Computed values

formula, system, method, rise of the W (at 139.83 fs) [Å], rise of the W (at 184.65 fs) [Å], rise of the W (at 244.14 fs) [Å], rise of the W (at 313.14 fs) [Å]
"W(110), with half a layer of O in threefold hollows (2×1)", "recoil ejection of W from the surface, kick along the outward normal to the W atom, which has 10 W-W and 2 W-O bonds to the surface and lies 1.14 Å below the highest atom, 1.13 nm² cell at 0 K, one trajectory after a recoil of 14.23 eV", r2SCAN molecular dynamics, 3.52, 4.01, 4.51, 5.01